DFT results

When As on Si's site next to C on Si's site in diamond cubic Si [Fd-3m] (net spin 0 μB at charge +1 and 1 μB at charge 0) is calculated with r²SCAN (remark: the pair isn't bound at some charges; from an extrapolated curve; such values missed their lab check), the Franck–Condon shift dFC in charge state 0, from the geometry of charge state +1 is 0.44 eV and the SHR in charge state 0, from the geometry of charge state +1 is 22.